When a film with its surfaces parallel to the (001) planes of AuCu₂Pd₂ (approximately 9 Å in thickness, {110}-oriented in the parent tetragonal frame, zinc in place of the outermost palladium) is calculated with PBEsol, the D(E) averaged from about 0.2 eV below to about 0.2 eV above EF is 0.408 states/eV per atom.